Relaxed structures from a DFT study of these cases:
- solid Mn(C13H9)(CO)3 (C13H9 has SMILES c1ccc2c(c1)cc1cccc[c-]12); molecular crystal
- gaseous Mn(C13H9)(CO)3 (C13H9 has SMILES c1ccc2c(c1)cc1cccc[c-]12)

They can include metastable forms, forms that only their symmetry keeps from distorting, and reference structures, such as a clean host or a free molecule. Many lattices were held, and may come from another functional.

The crystal (Mn(C13H9)(CO)3), relaxed in rev-vdW-DF2 with the lattice free:
{"group": "P2_12_12_1", "cell": {"a": 8.626, "b": 10.128, "c": 29.516}, "sites": [["C", "4a", 0.0016, 0.1083, 0.4743], ["C", "4a", 0.013, 0.5301, 0.8853], ["C", "4a", 0.0312, 0.0958, 0.1528], ["C", "4a", 0.0317, 0.5483, 0.9339], ["C", "4a", 0.034, 0.8518, 0.8532], ["C", "4a", 0.0388, 0.1341, 0.2404], ["C", "4a", 0.0396, 0.4439, 0.8098], ["C", "4a", 0.0668, 0.8779, 0.9375], ["C", "4a", 0.0724, 0.4716, 0.1453], ["C", "4a", 0.0873, 0.0234, 0.7046], ["C", "4a", 0.0876, 0.1511, 0.1946], ["C", "4a", 0.0889, 0.1379, 0.5512], ["C", "4a", 0.0907, 0.4466, 0.854], ["C", "4a", 0.1018, 0.1682, 0.5042], ["C", "4a", 0.1156, 0.2026, 0.2738], ["C", "4a", 0.1161, 0.5194, 0.0109], ["C", "4a", 0.1163, 0.816, 0.4001], ["C", "4a", 0.1181, 0.1093, 0.629], ["C", "4a", 0.1338, 0.1382, 0.1171], ["C", "4a", 0.1346, 0.4898, 0.9657], ["C", "4a", 0.1377, 0.7454, 0.5624], ["C", "4a", 0.1393, 0.107, 0.0701], ["C", "4a", 0.1406, 0.7113, 0.6076], ["C", "4a", 0.1539, 0.8341, 0.3169], ["C", "4a", 0.1651, 0.1056, 0.6753], ["C", "4a", 0.1752, 0.1817, 0.5903], ["C", "4a", 0.2091, 0.6908, 0.7199], ["C", "4a", 0.2152, 0.2394, 0.1844], ["C", "4a", 0.2392, 0.28, 0.3925], ["C", "4a", 0.2406, 0.2897, 0.2637], ["C", "4a", 0.2446, 0.2308, 0.1359], ["C", "4a", 0.2474, 0.8357, 0.5438], ["H", "4a", 0.012, 0.1287, 0.4382], ["H", "4a", 0.0488, 0.7035, 0.5403], ["H", "4a", 0.0551, 0.6432, 0.6219], ["H", "4a", 0.056, 0.5661, 0.2516], ["H", "4a", 0.0578, 0.0357, 0.0557], ["H", "4a", 0.0601, 0.5223, 0.3504], ["H", "4a", 0.0803, 0.1904, 0.3091], ["H", "4a", 0.0952, 0.3785, 0.7852], ["H", "4a", 0.1116, 0.6255, 0.7125], ["H", "4a", 0.1244, 0.0171, 0.7399], ["H", "4a", 0.1862, 0.3839, 0.8653], ["H", "4a", 0.1919, 0.2361, 0.4925], ["H", "4a", 0.192, 0.4736, 0.0361], ["H", "4a", 0.2015, 0.6589, 0.7915], ["H", "4a", 0.2229, 0.4196, 0.9545], ["H", "4a", 0.2245, 0.7533, 0.0901], ["H", "4a", 0.2364, 0.8349, 0.1867], ["H", "4a", 0.2396, 0.8612, 0.508], ["Mn", "4a", 0.0074, 0.3044, 0.1475], ["Mn", "4a", 0.0574, 0.7419, 0.8996], ["O", "4a", 0.0144, 0.9238, 0.8228], ["O", "4a", 0.0661, 0.9655, 0.9633], ["O", "4a", 0.1069, 0.303, 0.3877], ["O", "4a", 0.1222, 0.5791, 0.1438], ["O", "4a", 0.2016, 0.8191, 0.431], ["O", "4a", 0.2381, 0.1529, 0.7934]]}

A free molecule (16 C, 9 H, 1 Mn and 3 O atoms), relaxed in rev-vdW-DF2:
29
pbc="F F F"
H 2.487 3.509 1.648
H -3.783 -2.367 -1.144
H 2.467 1.614 3.247
H -2.759 -3.283 0.92
H 1.061 3.498 -0.377
H -2.957 -0.267 -2.166
H 1.002 -0.353 2.878
H -0.879 -2.115 2.041
H -0.97 1.902 -1.825
O 2.351 -2.534 0.053
O 0.118 -1.672 -3.515
O 3.021 1.048 -2.222
C 1.712 -1.653 -0.367
C 0.369 -1.13 -2.511
C 2.111 0.502 -1.736
C 1.834 2.658 1.449
C -2.953 -1.828 -0.683
C 1.822 1.571 2.368
C -2.367 -2.354 0.503
C 1.046 2.659 0.321
C -2.499 -0.664 -1.258
C 1.014 0.475 2.167
C -1.321 -1.713 1.127
C -0.737 1.254 -0.984
C 0.184 1.551 0.084
C -1.429 0.039 -0.634
C 0.173 0.448 1.023
C -0.837 -0.498 0.573
Mn 0.718 -0.299 -0.983
